DFT results

compound	space group	system	method	result
Sn$_2$AuCu$_2$Ag	C2/c	-	rVV10	density of states within about 0.4 eV of the Fermi level 0.334 states/eV per atom
Zn$_2$Zr$_4$ON	Amm2	-	r²SCAN	energy of formation -1.32 eV per atom
ordered Hf$_{4.75}$Ti$_{0.25}$N$_2$	P1	-	HSE	density of states within about 0.4 eV of the Fermi level 0.404 states/eV per atom
RhInF$_6$	C2/m	2D form, 3L	r²SCAN+D3(BJ)	calculated smallest direct gap 2.138 eV